With r²SCAN with hybrid band edges, we obtain for a-Al0.9Si0.1O0.34N0.8 in contact with 4H-SiC (remark: a learned potential made the glass; this method failed a lab check: barrier for electrons) a ΔEc (Al0.9Si0.1O0.34N0.8 relative to 4H-SiC) of 0.412 eV.
Calculations on monolayer ZrS2 on Sb(01-12) with r²SCAN+rVV10 with HSE06 band edges (remark: this method failed a lab check: a barrier's change between two contacts, against spectra) yield an n-type barrier height of 0.267 eV and a p-type barrier height of 1.72 eV.